First-principles data

## demicheleite-(Br) (BiSBr), +3% equibiaxial strain in (100)
PBE+D3(BJ) results
hole effective mass (harmonic mean over directions): 1.040 m_0
elastic strain energy: 7.268 meV per atom
average of the two in-plane principal stresses (tension taken as positive): 1.381 GPa